DFT results

PBEsol run on α-cristobalite SiO2(101) with 4.9 single silanols per nm², band of the C-H stretch of CH bonded to two C and Ru (the lower in wavenumber of 2 such; 3 modes per cell) at the reacting site after the step Ru(chd)(CO)3 → Ru(chd)(CO)2* + CO (chd = 1,3-cyclohexadiene), 1.6 nm² cell (remark: the product may have lower forms) finished: mean length of the stretching bonds = 1.098 Å